Computed values

CoNiGe<sub>2</sub> in Pmn2<sub>1</sub>, no. 31 was studied in r2SCAN, where its volume per atom equals 13.1 Å³/atom. The (100) surface of In3GaAlSb5 in Imm2 (6.8 Å film) was studied in HISS, where its VBM depth below vacuum equals 5.15 eV. Within GW (G₀W₀@r²SCAN), Li2AlBSe4 in C2 is found to have a calculated band gap of 3.92 eV. Within r2SCAN, Ba<sub>2</sub>Nb<sub>5</sub>O<sub>9</sub> in P4/mmm, no. 123 is found to have a density of states within about 0.4 eV of the Fermi energy of 0.169 states/eV per atom. The neutral oxygen interstitial in silicon in C2/m, no. 12 (54-atom cell, from the pure elements) was studied in MACE-MPA-0 (machine-learned potential), where its formation enthalpy equals -3.30 eV. Within LDA, Ge substituting for O (4-fold site) in Ca2Ga2O5 in Ima2 (1 in 20) is found to have a total magnetization of the cell of 2 Bohr magnetons and a highest spin moment of any atom of 0.991 Bohr magnetons. Neutral silicon on the carbon site (site 2 of 3) in Si<sub>5</sub>C<sub>3</sub> in P3m1, no. 156 (32-atom cell) was studied in PBEsol, where its density of states within about 0.4 eV of the Fermi energy equals 0.142 states/eV per atom. Within PET-MAD-S 1.6 (machine-learned potential), a neutral Ta-on-Sb antisite in Ti2TaSb in P42/mmc (32-atom cell, from the pure elements) is found to have a formation enthalpy of 1.33 eV. Substitutional zinc on the gallium site (site 1 of 5) in Ga<sub>5</sub>AlAs<sub>4</sub>Sb<sub>2</sub> in P3m1, no. 156 (1 in 20) was studied in r2SCAN, where its a equals 4.092 angstrom, its c lattice constant equals 20.43 angstrom, its mean dopant-site bond length (CN = 4) equals 2.463 angstrom and its volume change per atom equals -0.365 %. a (0001)-oriented Ti<sub>4</sub>Al<sub>3</sub> surface in P6<sub>3</sub>/m, no. 176 (6.7 Å film) was studied in HSE06 (remark: doubtful: it includes the strain energy of another functional's geometry), where its E<sub>surf</sub> equals 1.98 J/m^2. a (100)-oriented bismuth oxysulfide surface in Pnnm, no. 58 (5.7 Å film) was studied in SOGGA, where its conduction band minimum below the vacuum level equals 3.90 eV. a (010)-oriented TaVWSi<sub>6</sub> surface in Fmm2, no. 42 (15.8 Å film) was studied in r²SCAN+D3(BJ)-ATM, where its density of states within about 0.2 eV of the Fermi energy equals 0.421 states/eV per atom.